Within AM05, a neutral selenium-on-sulfur antisite (site 1 of 2) in ordered CdS0.25Se0.75 in Pm, No. 6 (32-atom cell) is found to have a computed widest gap near the Fermi level of 0.656 eV and a computed gap between filled and empty levels of 0.656 eV.
Within DFT-HSE06, S substituting for Cl in Fr2SiCl6 in Fm-3m (1 in 24) (remark: doubtful: the run may have ended in a false, metastable or unconverged electronic or spin state) is found to have a computed widest gap near the Fermi level of 3.013 eV and a computed gap between filled and empty levels of 0.000 eV.